First-principles data

Within PBEsol, rhombohedral ordered LiMg0.5Hg0.5F3 (R3) (+3% uniaxial strain along [0001]) (remark: without LO-TO splitting) is found to have an ω_max(Γ) of 436 1/cm.
Within r2SCAN+D3(BJ), Cs2GeF2Cl4 (I4/mmm) (remark: without LO-TO splitting) is found to have an ω_max(Γ) of 588 1/cm.
monoclinic RuAsSe (P21/c) was studied in HSE06 (remark: without LO-TO splitting), where its ω_max(Γ) equals 327 1/cm.
Within optB88-vdW, tetragonal intermetallic Ag2Pt3Zn (P4/mmm) (remark: doubtful: the result may have an error that comes from the set-up or the analysis; without LO-TO splitting) is found to have an ω_max(Γ) of 236 1/cm.